DFT results

Q: What does G₀W₀@r2SCAN give for HfWO5 (P-1, No. 2) (start: r²SCAN)?
A: The smallest direct quasiparticle gap from G0W0 on top of r2SCAN is 4.92 eV and the offset of the smallest direct gap above the band gap in G0W0 starting from r2SCAN is 0.16 eV.

Task: estimate the r2SCAN+rVV10 result for CdAlSbSe (Pmn21, No. 31).
Answer: ρ_calc 4.95 g/cm³, decomposition energy (negative if stable) -12 meV atom⁻¹ and crystal binding energy relative to isolated atoms 3.15 eV/atom

Task: estimate the r2SCAN+rVV10 result for In3GaS4 (R3m, No. 160).
Answer: ρ_calc 4.48 g/cm³, decomposition energy (negative if stable) 27 meV atom⁻¹ and crystal binding energy relative to isolated atoms 3.61 eV/atom

Task: estimate the hybrid DFT (HSE06) result for GeSiO4 (I-4, No. 82).
Answer: V/N 15.8 A^3/atom

Q: What does DFT (r2SCAN) give for Cd4Te3S(11-20) (R3m, No. 160)?
A: The surface energy is 0.24 J/m2.

Task: estimate the DFT (r2SCAN) result for a (101) slab of wulfenite (lead(II) molybdate).
Answer: surface energy 0.32 J/m2

Q: What does DFT (r2SCAN) give for Re3CN (P-3m1)?
A: The V/N is 11.2 A^3/atom.

Q: What does hybrid DFT (HSE06) give for BaLa2O4 (Fd-3m)?
A: The magnetization M is 0.00 μ_B/atom.

Q: What does r2SCAN+rVV10, for the best-conducting or the mean polarisation give for tantalum monocarbide (P63/mmc, No. 194) (remark: above a zero of ε1 at 2.85 eV that is too damped to count)?
A: The first plasmon energy E_p (best-conducting or mean polarisation) is 23.82 eV.

Q: What does Meep, on r2SCAN+rVV10 give for IrTe3 (P21/c, No. 14) (gap: HSE06, wavelength: 365, period: 100, width: 30, height: 150)?
A: The wire-grid polarisation extinction ratio for 365 nm light is 43.8 dB and the wire-grid transmission for the passed polarisation at 365 nm is 62 %.

Q: What does r2SCAN+U give for RbCrTiV2O8 (Cm, No. 8) (remark: the magnetic order is undecided)?
A: The magnetization M is 0.38 μ_B/atom.

Q: What does r2SCAN+rVV10 give for ScHfIrPtSb2 (R3m, No. 160)?
A: The V/N is 20.9 A^3/atom.